Calculated properties

1. CoSi₂ [Fm3̄m], random substitution of silicon by tin, 4% of Si sites, equivalent to 2.9 per 100 total lattice sites: PBEsol shortest distance from Sn to the nearest Sn 2.80 Å, shortest distance from Sn to the nearest Co 2.42 Å, shortest distance from Sn to the nearest Si 2.70 Å, shortest distance from Co to the nearest Co 3.52 Å, shortest distance from Co to the nearest Si 2.22 Å, shortest distance from Si to the nearest Si 2.54 Å